Relaxed structures from a DFT study of Cu(hfac)(cod) adsorbed on Al-terminated θ-CuAl2(001) precovered with 3.8 CH3 per nm²

They can include metastable forms and reference structures, such as a clean host or a free molecule. Learned potentials proposed many of the starting structures, and made any amorphous part.

A slab (Al80C20Cu31F6H34O2), relaxed in rev-vdW-DF2 with the first 60 atoms held:
173
Lattice="13.5152 0 0 0 13.5152 0 0 0 27.5" pbc="T T F"
Al 2.275 0.068 6
Al 5.474 0.428 6
Al 13.447 2.275 6
Al 3.131 2.635 6
Al 7.681 2.771 6
Al 10.88 3.131 6
Al 5.338 4.978 6
Al 8.537 5.338 6
Al 13.087 5.474 6
Al 2.771 5.834 6
Al 10.744 7.681 6
Al 0.428 8.041 6
Al 4.978 8.177 6
Al 8.177 8.537 6
Al 2.635 10.384 6
Al 5.834 10.744 6
Al 10.384 10.88 6
Al 0.068 11.24 6
Al 8.041 13.087 6
Al 11.24 13.447 6
Cu 0 0 7.218
Cu 9.461 1.352 7.218
Cu 5.406 2.703 7.218
Cu 1.352 4.055 7.218
Cu 10.812 5.406 7.218
Cu 6.758 6.758 7.218
Cu 2.703 8.109 7.218
Cu 12.164 9.461 7.218
Cu 8.109 10.812 7.218
Cu 4.055 12.164 7.218
Al 3.987 0.924 8.435
Al 7.186 1.284 8.435
Al 11.736 1.419 8.435
Al 1.419 1.779 8.435
Al 9.393 3.627 8.435
Al 12.591 3.987 8.435
Al 3.627 4.122 8.435
Al 6.826 4.482 8.435
Al 1.284 6.33 8.435
Al 4.482 6.69 8.435
Al 9.033 6.826 8.435
Al 12.232 7.186 8.435
Al 6.69 9.033 8.435
Al 9.889 9.393 8.435
Al 0.924 9.529 8.435
Al 4.122 9.889 8.435
Al 12.096 11.736 8.435
Al 1.779 12.096 8.435
Al 6.33 12.232 8.435
Al 9.529 12.591 8.435
Cu 0 0 9.653
Cu 9.461 1.352 9.653
Cu 5.406 2.703 9.653
Cu 1.352 4.055 9.653
Cu 10.812 5.406 9.653
Cu 6.758 6.758 9.653
Cu 2.703 8.109 9.653
Cu 12.164 9.461 9.653
Cu 8.109 10.812 9.653
Cu 4.055 12.164 9.653
Al 2.269 0.027 10.829
Al 5.52 0.419 10.84
Al 13.443 2.261 10.821
Al 3.1 2.603 10.818
Al 7.688 2.729 10.809
Al 5.287 4.982 10.811
Al 8.548 5.289 10.782
Al 13.1 5.499 10.817
Al 10.728 7.691 10.754
Al 0.421 8.072 10.834
Al 4.965 8.179 10.809
Al 8.214 8.533 10.762
Al 5.848 10.775 10.843
Al 10.868 3.112 10.856
Al 2.741 5.835 10.905
Al 2.592 10.395 10.855
Al 10.376 10.879 10.866
Al 0.107 11.235 10.862
Al 8.014 13.114 10.865
Al 11.273 13.511 10.918
Cu 5.419 2.719 12.109
Cu 1.343 4.037 12.088
Cu 10.77 5.342 12.112
Cu 6.78 6.722 12.087
Cu 12.13 9.458 12.114
Cu 4.097 12.155 12.137
Cu 0.04 0.044 12.207
Cu 9.478 1.383 12.185
Cu 2.607 8.075 12.194
Cu 8.099 10.81 12.152
Al 3.876 1.015 12.945
Al 7.063 4.459 12.932
Al 12.54 3.745 12.994
Al 9.134 7.054 12.974
Al 12.198 7.105 12.98
Al 6.708 8.933 13.044
Al 4.162 9.767 12.996
Al 12.062 11.741 13.027
Al 9.58 12.576 13.032
Al 4.494 6.578 13.089
Al 3.582 3.988 13.3
Al 1.234 6.191 13.324
Al 7.353 1.79 13.418
Al 1.303 1.97 13.519
Al 9.662 3.582 13.545
Al 0.632 8.941 13.504
Al 9.976 9.644 13.539
Al 6.137 11.597 13.541
Al 1.981 12.67 13.464
Al 11.678 1.166 13.599
O 3.066 3.674 14.99
O 1.246 5.951 15.098
C 7.094 1.407 15.35
Cu 4.246 5.57 15.308
H 2.427 10.863 15.264
C 2.212 11.94 15.293
C 1.917 2.93 15.388
C 0.405 9.289 15.447
C 9.907 3.764 15.522
H 6.722 4.488 15.48
H 7.269 6.78 15.456
C 9.996 9.789 15.535
C 6.213 11.748 15.527
C 11.597 0.744 15.56
H 6.058 1.125 15.581
H 0.074 10.317 15.649
H 7.766 0.627 15.733
H 4.262 8.237 15.708
H 3.09 12.444 15.72
H 10.962 3.777 15.821
H 9.464 4.725 15.838
H 13.128 8.609 15.791
H 12.259 13.415 15.815
H 10.576 0.485 15.884
H 7.316 2.336 15.898
C 0.589 5.059 15.853
H 8.957 9.771 15.906
H 10.479 10.701 15.917
H 5.834 10.799 15.937
H 7.239 11.894 15.896
H 5.582 12.556 15.922
C 0.822 3.731 15.972
F 12.082 6.349 16.01
H 10.521 8.918 15.962
H 1.308 9.091 16.043
H 1.357 12.106 15.962
F 3.487 1.247 16.081
H 9.41 2.954 16.076
H 11.921 1.614 16.152
C 6.285 5.098 16.283
C 6.893 6.464 16.445
C 2.383 1.952 16.457
C 4.528 7.501 16.477
H 0.159 3.184 16.645
H 2.497 6.999 16.635
C 13.059 5.709 16.737
H 6.376 8.54 16.721
F 1.414 1.062 16.79
H 5.102 3.458 16.86
C 3.496 6.786 17.023
C 5.947 7.563 16.994
C 5.389 4.485 17.103
H 7.784 6.399 17.097
F 0.108 6.669 17.524
F 2.746 2.574 17.629
F 12.424 4.847 17.561
H 2.701 5.142 18.094
H 5.931 7.533 18.092
C 3.536 5.852 18.202
C 4.849 5.056 18.388
H 5.613 5.682 18.868
H 4.644 4.226 19.081
H 3.321 6.424 19.125

A slab (Al80C20Cu31F6H34O2), relaxed in rev-vdW-DF2 with the first 60 atoms held:
173
Lattice="13.5152 0 0 0 13.5152 0 0 0 27.5" pbc="T T F"
Al 2.275 0.068 6
Al 5.474 0.428 6
Al 13.447 2.275 6
Al 3.131 2.635 6
Al 7.681 2.771 6
Al 10.88 3.131 6
Al 5.338 4.978 6
Al 8.537 5.338 6
Al 13.087 5.474 6
Al 2.771 5.834 6
Al 10.744 7.681 6
Al 0.428 8.041 6
Al 4.978 8.177 6
Al 8.177 8.537 6
Al 2.635 10.384 6
Al 5.834 10.744 6
Al 10.384 10.88 6
Al 0.068 11.24 6
Al 8.041 13.087 6
Al 11.24 13.447 6
Cu 0 0 7.218
Cu 9.461 1.352 7.218
Cu 5.406 2.703 7.218
Cu 1.352 4.055 7.218
Cu 10.812 5.406 7.218
Cu 6.758 6.758 7.218
Cu 2.703 8.109 7.218
Cu 12.164 9.461 7.218
Cu 8.109 10.812 7.218
Cu 4.055 12.164 7.218
Al 3.987 0.924 8.435
Al 7.186 1.284 8.435
Al 11.736 1.419 8.435
Al 1.419 1.779 8.435
Al 9.393 3.627 8.435
Al 12.591 3.987 8.435
Al 3.627 4.122 8.435
Al 6.826 4.482 8.435
Al 1.284 6.33 8.435
Al 4.482 6.69 8.435
Al 9.033 6.826 8.435
Al 12.232 7.186 8.435
Al 6.69 9.033 8.435
Al 9.889 9.393 8.435
Al 0.924 9.529 8.435
Al 4.122 9.889 8.435
Al 12.096 11.736 8.435
Al 1.779 12.096 8.435
Al 6.33 12.232 8.435
Al 9.529 12.591 8.435
Cu 0 0 9.653
Cu 9.461 1.352 9.653
Cu 5.406 2.703 9.653
Cu 1.352 4.055 9.653
Cu 10.812 5.406 9.653
Cu 6.758 6.758 9.653
Cu 2.703 8.109 9.653
Cu 12.164 9.461 9.653
Cu 8.109 10.812 9.653
Cu 4.055 12.164 9.653
Al 11.003 3.08 10.695
Al 5.214 4.99 10.71
Al 8.001 13.079 10.747
Al 2.264 0.069 10.835
Al 5.457 0.416 10.798
Al 7.676 2.757 10.841
Al 8.536 5.326 10.835
Al 10.758 7.687 10.796
Al 4.979 8.217 10.825
Al 8.191 8.56 10.767
Al 2.631 10.399 10.82
Al 0.092 11.249 10.764
Al 0.038 2.237 10.943
Al 3.115 2.651 10.884
Al 13.095 5.482 10.94
Al 2.676 5.845 10.853
Al 0.399 8.002 10.891
Al 5.835 10.762 10.9
Al 10.371 10.872 10.867
Al 11.266 13.471 10.897
Cu 9.459 1.342 12.101
Cu 5.391 2.684 12.121
Cu 10.794 5.446 12.116
Cu 6.76 6.738 12.106
Cu 2.679 8.102 12.128
Cu 4.063 12.154 12.097
Cu 0.026 0.026 12.232
Cu 1.363 4.037 12.231
Cu 12.13 9.441 12.154
Cu 8.083 10.779 12.158
Al 9.027 7.181 12.938
Al 0.943 9.789 12.944
Al 3.789 0.948 13
Al 7.111 1.019 12.96
Al 9.45 3.597 12.972
Al 12.422 3.73 12.996
Al 6.851 4.442 12.958
Al 4.494 6.457 12.952
Al 9.522 12.575 13.016
Al 6.542 9.01 13.101
Al 12.077 11.746 13.055
Al 3.872 9.948 13.313
Al 11.698 7.368 13.44
Al 6.247 12.077 13.401
Al 1.876 6.131 13.508
Al 1.94 12.338 13.48
Al 11.548 1.172 13.584
Al 1.187 1.848 13.615
Al 3.652 3.838 13.554
Al 9.942 9.736 13.593
C 8.171 4.062 14.673
O 3.366 10.386 14.986
H 8.889 3.339 15.123
H 7.227 3.702 15.134
H 8.412 5.052 15.091
Cu 5.578 9.743 15.196
O 5.896 11.855 15.193
C 11.935 7.059 15.388
C 2.77 11.616 15.361
C 11.141 0.893 15.532
C 3.936 3.589 15.523
C 1.661 6.451 15.459
H 6.059 6.705 15.493
C 0.906 2.026 15.589
H 12.442 6.107 15.597
C 10.021 10.057 15.57
H 10.07 0.671 15.674
H 1.218 7.433 15.673
H 4.043 2.535 15.812
H 4.874 4.103 15.795
H 10.921 7 15.816
H 0.524 3.023 15.861
H 2.676 6.435 15.887
H 12.475 7.868 15.9
H 11.032 10.348 15.897
F 0.783 10.366 15.904
H 9.323 10.853 15.876
C 5.049 12.66 15.903
H 11.712 0.064 15.98
F 6.53 1.041 16.009
H 0.206 1.273 15.972
H 1.07 5.675 15.967
C 3.697 12.593 15.969
H 11.378 1.808 16.099
H 1.867 1.885 16.104
H 3.127 4.03 16.125
H 9.751 9.136 16.111
C 1.677 11.286 16.375
H 4.106 8.258 16.509
C 5.841 6.914 16.559
H 3.219 13.342 16.605
C 5.188 8.27 16.697
F 0.961 12.388 16.725
C 5.798 0.144 16.756
H 5.069 6.175 16.843
H 7.932 7.272 17.079
H 7.412 5.6 17.179
H 7.811 9.162 17.275
C 5.665 9.42 17.291
C 7.098 6.633 17.402
F 2.172 10.754 17.532
F 4.993 0.88 17.553
H 4.909 10.175 17.551
F 6.704 13.038 17.559
H 7.258 10.739 17.796
C 7.036 9.664 17.862
C 6.842 6.732 18.885
C 7.126 9.253 19.343
H 6.587 5.781 19.364
C 6.85 7.814 19.675
H 8.127 9.528 19.724
H 6.421 9.875 19.923
H 6.625 7.641 20.733

A slab (Al80C20Cu31F6H34O2), relaxed in rev-vdW-DF2 with the first 60 atoms held:
173
Lattice="13.5152 0 0 0 13.5152 0 0 0 27.5" pbc="T T F"
Al 2.275 0.068 6
Al 5.474 0.428 6
Al 13.447 2.275 6
Al 3.131 2.635 6
Al 7.681 2.771 6
Al 10.88 3.131 6
Al 5.338 4.978 6
Al 8.537 5.338 6
Al 13.087 5.474 6
Al 2.771 5.834 6
Al 10.744 7.681 6
Al 0.428 8.041 6
Al 4.978 8.177 6
Al 8.177 8.537 6
Al 2.635 10.384 6
Al 5.834 10.744 6
Al 10.384 10.88 6
Al 0.068 11.24 6
Al 8.041 13.087 6
Al 11.24 13.447 6
Cu 0 0 7.218
Cu 9.461 1.352 7.218
Cu 5.406 2.703 7.218
Cu 1.352 4.055 7.218
Cu 10.812 5.406 7.218
Cu 6.758 6.758 7.218
Cu 2.703 8.109 7.218
Cu 12.164 9.461 7.218
Cu 8.109 10.812 7.218
Cu 4.055 12.164 7.218
Al 3.987 0.924 8.435
Al 7.186 1.284 8.435
Al 11.736 1.419 8.435
Al 1.419 1.779 8.435
Al 9.393 3.627 8.435
Al 12.591 3.987 8.435
Al 3.627 4.122 8.435
Al 6.826 4.482 8.435
Al 1.284 6.33 8.435
Al 4.482 6.69 8.435
Al 9.033 6.826 8.435
Al 12.232 7.186 8.435
Al 6.69 9.033 8.435
Al 9.889 9.393 8.435
Al 0.924 9.529 8.435
Al 4.122 9.889 8.435
Al 12.096 11.736 8.435
Al 1.779 12.096 8.435
Al 6.33 12.232 8.435
Al 9.529 12.591 8.435
Cu 0 0 9.653
Cu 9.461 1.352 9.653
Cu 5.406 2.703 9.653
Cu 1.352 4.055 9.653
Cu 10.812 5.406 9.653
Cu 6.758 6.758 9.653
Cu 2.703 8.109 9.653
Cu 12.164 9.461 9.653
Cu 8.109 10.812 9.653
Cu 4.055 12.164 9.653
Al 2.258 0.133 10.743
Al 7.706 2.832 10.744
Al 5.479 0.436 10.792
Al 13.428 2.277 10.838
Al 3.127 2.669 10.809
Al 4.956 8.127 10.826
Al 8.197 8.498 10.771
Al 5.794 10.688 10.769
Al 10.376 10.904 10.82
Al 0.064 11.245 10.822
Al 8.02 13.101 10.804
Al 11.225 13.456 10.846
Al 10.845 3.13 10.89
Al 5.293 4.99 10.896
Al 8.553 5.392 10.882
Al 13.079 5.48 10.9
Al 2.782 5.831 10.913
Al 10.771 7.652 10.859
Al 0.414 7.998 10.873
Al 2.649 10.37 10.873
Cu 13.472 0.048 12.135
Cu 9.436 1.325 12.075
Cu 5.356 2.718 12.108
Cu 6.725 6.734 12.137
Cu 12.104 9.431 12.138
Cu 8.068 10.871 12.111
Cu 4.035 12.137 12.105
Cu 1.362 4.014 12.152
Cu 2.711 8.14 12.166
Cu 10.746 5.418 12.261
Al 3.718 0.903 12.95
Al 12.517 3.819 12.992
Al 7.075 4.331 12.991
Al 6.512 9.166 12.963
Al 9.664 9.244 12.963
Al 0.875 9.658 13.036
Al 1.729 12.143 13.041
Al 6.286 12.377 13.017
Al 7.176 1.367 13.084
Al 1.285 6.322 13.131
Al 11.92 11.75 13.054
Al 11.636 1.268 13.316
Al 9.238 12.684 13.341
Al 9.579 3.371 13.526
Al 3.427 3.558 13.47
Al 4.646 7.275 13.485
Al 1.08 1.824 13.561
Al 8.787 6.597 13.585
Al 11.533 7.418 13.586
Al 3.873 10.068 13.552
O 11.112 1.283 15.045
C 1.045 6.246 15.097
O 8.924 12.907 15.145
Cu 11.023 12.501 15.172
C 10.125 2.271 15.35
C 3.904 3.666 15.404
H 1.882 5.623 15.447
H 0.118 5.756 15.422
C 4.673 6.946 15.444
H 4.986 3.846 15.507
C 8.357 6.621 15.538
C 3.665 10.339 15.528
C 0.892 1.839 15.556
H 1.122 7.227 15.589
C 11.727 7.627 15.564
H 5.22 6.032 15.707
H 7.854 7.581 15.746
H 0.456 12.485 15.738
C 8.377 0.451 15.786
H 3.694 2.671 15.827
H 7.675 5.813 15.839
H 12.667 8.131 15.831
H 3.267 11.34 15.76
H 13.431 1.448 15.88
C 8.861 1.718 15.879
F 11.835 3.868 15.921
H 3.667 6.897 15.884
H 5.203 7.795 15.901
H 10.89 8.25 15.916
H 1.69 1.224 16.003
H 0.991 2.862 15.954
H 3.369 4.41 16.007
H 3.001 9.587 15.982
H 4.652 10.253 16.012
F 6.365 12.673 16.012
H 11.687 6.669 16.103
H 12.097 10.387 16.05
H 9.255 6.564 16.167
C 10.717 3.228 16.38
H 0.799 10.884 16.363
H 8.254 2.413 16.464
C 12.262 11.374 16.494
C 7.194 0.041 16.642
C 0.204 11.792 16.561
F 9.826 4.195 16.727
F 6.435 1.087 17.039
H 10.281 11.29 17.226
C 11.193 11.904 17.191
F 11.097 2.617 17.537
H 11.964 0.291 17.848
H 1.788 12.478 17.829
F 7.622 12.914 17.77
C 0.689 12.414 17.89
H 0.336 13.449 17.977
H 10.252 0.05 18.148
C 11.228 13.056 18.154
C 0.311 11.603 19.1
H 1.05 10.861 19.42
C 11.493 12.564 19.595
C 12.693 11.679 19.81
H 10.602 12.01 19.939
H 11.554 13.447 20.258
H 12.606 11.009 20.672

A slab (Al80C20Cu31F6H34O2), relaxed in rev-vdW-DF2 with the first 60 atoms held:
173
Lattice="13.5152 0 0 0 13.5152 0 0 0 27.5" pbc="T T F"
Al 2.275 0.068 6
Al 5.474 0.428 6
Al 13.447 2.275 6
Al 3.131 2.635 6
Al 7.681 2.771 6
Al 10.88 3.131 6
Al 5.338 4.978 6
Al 8.537 5.338 6
Al 13.087 5.474 6
Al 2.771 5.834 6
Al 10.744 7.681 6
Al 0.428 8.041 6
Al 4.978 8.177 6
Al 8.177 8.537 6
Al 2.635 10.384 6
Al 5.834 10.744 6
Al 10.384 10.88 6
Al 0.068 11.24 6
Al 8.041 13.087 6
Al 11.24 13.447 6
Cu 0 0 7.218
Cu 9.461 1.352 7.218
Cu 5.406 2.703 7.218
Cu 1.352 4.055 7.218
Cu 10.812 5.406 7.218
Cu 6.758 6.758 7.218
Cu 2.703 8.109 7.218
Cu 12.164 9.461 7.218
Cu 8.109 10.812 7.218
Cu 4.055 12.164 7.218
Al 3.987 0.924 8.435
Al 7.186 1.284 8.435
Al 11.736 1.419 8.435
Al 1.419 1.779 8.435
Al 9.393 3.627 8.435
Al 12.591 3.987 8.435
Al 3.627 4.122 8.435
Al 6.826 4.482 8.435
Al 1.284 6.33 8.435
Al 4.482 6.69 8.435
Al 9.033 6.826 8.435
Al 12.232 7.186 8.435
Al 6.69 9.033 8.435
Al 9.889 9.393 8.435
Al 0.924 9.529 8.435
Al 4.122 9.889 8.435
Al 12.096 11.736 8.435
Al 1.779 12.096 8.435
Al 6.33 12.232 8.435
Al 9.529 12.591 8.435
Cu 0 0 9.653
Cu 9.461 1.352 9.653
Cu 5.406 2.703 9.653
Cu 1.352 4.055 9.653
Cu 10.812 5.406 9.653
Cu 6.758 6.758 9.653
Cu 2.703 8.109 9.653
Cu 12.164 9.461 9.653
Cu 8.109 10.812 9.653
Cu 4.055 12.164 9.653
Al 2.259 0.134 10.742
Al 7.707 2.832 10.744
Al 5.48 0.436 10.793
Al 13.428 2.278 10.838
Al 3.127 2.67 10.809
Al 4.956 8.127 10.826
Al 8.198 8.499 10.77
Al 5.795 10.688 10.769
Al 10.377 10.904 10.819
Al 0.065 11.246 10.822
Al 8.022 13.101 10.805
Al 11.226 13.457 10.847
Al 10.846 3.131 10.89
Al 5.294 4.99 10.897
Al 8.554 5.393 10.882
Al 13.08 5.481 10.899
Al 2.783 5.832 10.913
Al 10.771 7.653 10.859
Al 0.414 7.999 10.873
Al 2.65 10.37 10.873
Cu 13.474 0.049 12.135
Cu 9.438 1.325 12.075
Cu 5.357 2.718 12.108
Cu 6.725 6.734 12.137
Cu 12.105 9.432 12.137
Cu 8.07 10.872 12.112
Cu 4.036 12.138 12.105
Cu 1.363 4.016 12.151
Cu 2.712 8.141 12.166
Cu 10.747 5.419 12.261
Al 3.718 0.904 12.95
Al 12.519 3.823 12.991
Al 7.076 4.332 12.991
Al 6.514 9.166 12.962
Al 9.665 9.245 12.962
Al 0.877 9.659 13.035
Al 1.731 12.143 13.039
Al 6.288 12.378 13.018
Al 7.177 1.367 13.085
Al 1.286 6.323 13.131
Al 11.922 11.751 13.054
Al 11.639 1.27 13.315
Al 9.242 12.685 13.344
Al 9.58 3.372 13.526
Al 3.43 3.561 13.468
Al 4.648 7.276 13.485
Al 1.083 1.827 13.558
Al 8.788 6.598 13.584
Al 11.534 7.419 13.586
Al 3.874 10.069 13.551
O 11.118 1.289 15.044
C 1.046 6.248 15.097
O 8.936 12.908 15.149
Cu 11.034 12.507 15.174
C 10.129 2.275 15.35
C 3.909 3.67 15.401
H 1.882 5.624 15.447
H 0.118 5.76 15.423
C 4.673 6.949 15.445
H 4.989 3.854 15.503
C 8.358 6.627 15.537
C 3.674 10.344 15.527
C 0.895 1.853 15.553
H 1.124 7.229 15.588
C 11.73 7.635 15.563
H 5.223 6.038 15.709
H 7.853 7.586 15.743
H 0.47 12.51 15.705
C 8.389 0.45 15.793
H 3.704 2.674 15.824
H 7.677 5.817 15.84
H 12.671 8.138 15.827
H 3.282 11.347 15.759
H 13.435 1.463 15.88
C 8.869 1.719 15.883
H 0.994 2.878 15.944
F 11.836 3.878 15.916
H 3.668 6.898 15.884
H 5.201 7.801 15.902
H 10.894 8.26 15.913
H 1.694 1.242 16.004
H 3.37 4.41 16.006
H 3.007 9.595 15.985
H 4.662 10.253 16.008
F 6.378 12.672 16.021
H 11.689 6.679 16.106
H 12.121 10.401 16.055
H 9.256 6.573 16.166
H 0.828 10.907 16.318
C 10.719 3.236 16.376
H 8.261 2.412 16.47
C 12.292 11.393 16.487
C 0.234 11.812 16.53
C 7.21 0.035 16.652
F 9.826 4.203 16.721
F 6.454 1.078 17.061
C 11.235 11.929 17.196
H 10.323 11.316 17.252
F 11.101 2.631 17.536
H 12.021 0.319 17.824
H 1.841 12.49 17.775
F 7.646 12.901 17.773
C 0.742 12.431 17.852
H 0.396 13.468 17.945
C 11.288 13.088 18.149
H 10.314 0.086 18.155
C 0.379 11.624 19.068
H 1.116 10.875 19.377
C 11.577 12.609 19.591
C 12.771 11.712 19.793
H 10.687 12.071 19.958
H 11.663 13.5 20.241
H 12.689 11.044 20.657

A slab (Al80C20Cu31F6H34O2), relaxed in rev-vdW-DF2 with the first 60 atoms held:
173
Lattice="13.5152 0 0 0 13.5152 0 0 0 27.5" pbc="T T F"
Al 2.275 0.068 6
Al 5.474 0.428 6
Al 13.447 2.275 6
Al 3.131 2.635 6
Al 7.681 2.771 6
Al 10.88 3.131 6
Al 5.338 4.978 6
Al 8.537 5.338 6
Al 13.087 5.474 6
Al 2.771 5.834 6
Al 10.744 7.681 6
Al 0.428 8.041 6
Al 4.978 8.177 6
Al 8.177 8.537 6
Al 2.635 10.384 6
Al 5.834 10.744 6
Al 10.384 10.88 6
Al 0.068 11.24 6
Al 8.041 13.087 6
Al 11.24 13.447 6
Cu 0 0 7.218
Cu 9.461 1.352 7.218
Cu 5.406 2.703 7.218
Cu 1.352 4.055 7.218
Cu 10.812 5.406 7.218
Cu 6.758 6.758 7.218
Cu 2.703 8.109 7.218
Cu 12.164 9.461 7.218
Cu 8.109 10.812 7.218
Cu 4.055 12.164 7.218
Al 3.987 0.924 8.435
Al 7.186 1.284 8.435
Al 11.736 1.419 8.435
Al 1.419 1.779 8.435
Al 9.393 3.627 8.435
Al 12.591 3.987 8.435
Al 3.627 4.122 8.435
Al 6.826 4.482 8.435
Al 1.284 6.33 8.435
Al 4.482 6.69 8.435
Al 9.033 6.826 8.435
Al 12.232 7.186 8.435
Al 6.69 9.033 8.435
Al 9.889 9.393 8.435
Al 0.924 9.529 8.435
Al 4.122 9.889 8.435
Al 12.096 11.736 8.435
Al 1.779 12.096 8.435
Al 6.33 12.232 8.435
Al 9.529 12.591 8.435
Cu 0 0 9.653
Cu 9.461 1.352 9.653
Cu 5.406 2.703 9.653
Cu 1.352 4.055 9.653
Cu 10.812 5.406 9.653
Cu 6.758 6.758 9.653
Cu 2.703 8.109 9.653
Cu 12.164 9.461 9.653
Cu 8.109 10.812 9.653
Cu 4.055 12.164 9.653
Al 7.706 2.876 10.714
Al 2.855 5.809 10.722
Al 5.468 0.43 10.845
Al 13.428 2.25 10.811
Al 3.124 2.557 10.755
Al 13.076 5.563 10.82
Al 10.726 7.692 10.845
Al 5.009 8.201 10.784
Al 5.841 10.716 10.752
Al 0.042 11.239 10.822
Al 8.063 13.073 10.829
Al 10.865 3.159 10.862
Al 5.419 4.94 10.913
Al 8.556 5.436 10.917
Al 0.442 8.085 10.904
Al 8.126 8.535 10.877
Al 2.579 10.422 10.873
Al 10.409 10.884 10.906
Al 11.251 13.388 10.883
Al 2.26 13.512 10.875
Cu 1.296 4.073 12.037
Cu 9.495 1.297 12.145
Cu 5.361 2.702 12.103
Cu 2.726 8.139 12.079
Cu 4.025 12.193 12.126
Cu 0.043 13.485 12.143
Cu 10.794 5.485 12.221
Cu 6.748 6.745 12.188
Cu 12.174 9.416 12.161
Cu 8.131 10.816 12.157
Al 7.158 1.344 12.971
Al 1.668 1.677 13.01
Al 9.1 3.653 12.987
Al 4.427 6.611 12.977
Al 9.793 9.138 13.009
Al 4.367 9.842 12.963
Al 6.278 12.247 12.996
Al 11.797 1.495 13.068
Al 12.53 3.99 13.107
Al 3.562 4.087 13.082
Al 1.42 6.29 13.073
Al 1.009 9.515 13.302
Al 12.603 11.549 13.386
Al 4.279 0.875 13.535
Al 12.059 7.242 13.507
Al 6.965 8.933 13.534
Al 1.889 12.163 13.471
Al 6.518 4.48 13.566
Al 8.85 6.526 13.601
Al 8.885 12.795 13.569
Cu 1.228 3.77 14.388
O 0.304 7.015 14.379
C 0.761 8.284 15.012
O 11.326 7.71 15.091
C 12.026 12.01 15.225
F 2.854 7.094 15.329
H 11.793 13.082 15.314
H 11.857 4.837 15.391
C 2.249 12.253 15.446
C 4.81 0.86 15.478
C 5.913 4.414 15.485
C 6.833 9.056 15.525
H 5.745 1.417 15.645
H 5.024 3.774 15.6
C 8.697 6.125 15.556
H 11.165 11.436 15.584
H 3.156 11.66 15.648
C 8.877 12.816 15.563
H 8.925 5.075 15.794
H 6.636 10.107 15.797
H 2.418 13.26 15.84
H 5.664 5.41 15.882
H 7.692 6.347 15.936
C 1.992 8.009 15.879
H 5.973 8.457 15.869
C 13.262 8.835 15.94
H 12.873 11.803 15.898
H 7.884 13.171 15.88
H 4.955 13.35 15.85
H 0.603 1.131 16.019
H 10.376 3.005 16.043
C 11.961 8.495 15.969
H 1.421 11.798 16.011
H 9.034 11.818 15.997
H 9.629 13.501 15.978
H 4.035 1.33 16.106
H 6.713 3.991 16.114
H 9.416 6.763 16.082
H 7.729 8.723 16.064
F 2.694 9.147 16.093
H 2.577 2.984 16.254
C 1.494 3.062 16.415
H 1.786 5.125 16.359
C 11.352 3.122 16.534
C 1.012 4.357 16.472
C 11.876 4.519 16.459
F 9.928 9.554 16.609
H 0.12 9.518 16.703
C 0.869 1.769 16.881
H 11.124 5.183 16.923
H 11.259 1.113 17.045
C 13.236 4.902 17.048
H 13.297 5.996 16.97
C 11.858 2.027 17.115
F 1.71 7.503 17.117
C 11.067 8.973 17.088
H 1.676 1.222 17.4
C 13.174 1.864 17.827
F 10.662 7.931 17.868
F 11.664 9.872 17.901
H 13.234 4.69 18.131
H 13.136 0.922 18.396
H 13.345 2.656 18.571
